First-principles data

formula	symmetry	method	net magnetization [μ_B/atom]
Be₃Ti₂Si	P6₃/mmc, hexagonal	r2SCAN	0.3